First-principles data

Within PET-OMat-S (machine-learned potential), Ge2PbSi (#115) (-1.2% [100] uniaxial strain) is found to have a volume of 27.0 Å3/atom. Within DFT (PBEsol), ordered Mg0.5Zn0.5Se (#160) (+0.5% [11-20] uniaxial strain) is found to have a volume of 24.2 Å3/atom. Within MACE-MPA-0 (machine-learned potential), Cd4GeS3Te2 (#107) is found to have a volume of 25.4 Å3/atom. ordered Sn0.5Ge0.5Se (#26) (biaxially strained by +0.75% in the (001) plane) was studied in rev-vdW-DF2, where its volume equals 25.6 Å3/atom.